DFT results

Compound, Symmetry, Method, Result
BaAl2Te4, I422, DFT (r2SCAN), ΔH_f -1.07 eV atom⁻¹
Zn₇Se₂Te₅, #160, PET-MAD-S 1.6 (machine-learned potential), elastic stiffness constant C44 22.55 GPa; Poisson's ratio ν_H in the Hill approximation 0.284; polycrystalline longitudinal sound velocity 3.880 km/s; transverse elastic wave velocity in the polycrystal 2.130 km/s; Debye temperature derived from elastic moduli 236.1 K